Simulation summary

formula; symmetry; system; functional; result
In2SnO5; Cmcm; -; PBEsol; "lowest Γ-point phonon frequency excluding acoustic modes (imaginary reported as negative) 84.43 cm⁻¹; mean electronic dielectric constant ε∞ 4.395; lattice thermal conductivity (κxx + κyy + κzz)/3 at 300 K 6.761 W/m·K; lattice thermal conductivity (κxx + κyy + κzz)/3 at 300 K with one isotope per element 6.779 W/m·K; static refractive index n(0) averaged over directions 2.096"
Hf3Zn; Pm-3m; -; WC; lowest Γ-point phonon frequency excluding acoustic modes (imaginary reported as negative) 126.8 cm⁻¹
In2ZrF6; P-3m1; -; vdW-DF3-opt2; lowest Γ-point phonon frequency excluding acoustic modes (imaginary reported as negative) 34.44 cm⁻¹
HfFeGa5; P4/mmm; -3.6% axial strain along [100] at fixed cross-section; PET-OMAD-S (machine-learned potential); lowest Γ-point phonon frequency excluding acoustic modes (imaginary reported as negative) 87.44 cm⁻¹